formula & space group & lab value & method & remark & heat of formation [eV/atom] \\
\hline
SrGa₂ & P6/mmm, hexagonal & - & TPSS & - & -0.52 \\
Ge₇Se₆Te & C2/m, monoclinic & - & DFT (LDA) & doubtful: it includes the strain energy of another functional's geometry & -0.21 \\
YPb₂TaO₆ & P4/mmm, tetragonal & - & WC & - & -2.42 \\
HfTi3O8 & P2/m & - & SCAN & doubtful: it includes the strain energy of another functional's geometry & -3.50 \\
TaAsSi & P3₂12, trigonal & - & DFT-PBEsol & - & -0.32 \\
cubic perovskite SrZrO₃ & - & SrZrO3 (Pnma): formation enthalpy = -1767.3 kJ/mol (298 K) & DFT-r2SCAN & - & -3.60 \\
W₃MoSe₄Te₄ & Pmm2, orthorhombic & - & DFT-r2SCAN & doubtful: it includes the strain energy of another functional's geometry & -0.37 \\
NaCuH₂S₂ & C2, monoclinic & - & DFT-PBEsol & - & -0.36 \\
YSc₂Al₂N₅ & R3̄m, rhombohedral & - & DFT-PBE & - & -1.46 \\
CuAuBrI & Pmm2, orthorhombic & - & DFT-PBEsol & - & -0.12 \\
GaAlNAs & Pmc2₁, orthorhombic & - & DFT-PBE & - & -0.43 \\
NaSi5 & P-421m & - & PBEsol+D3(BJ) & doubtful: it includes the strain energy of another functional's geometry & 0.07 \\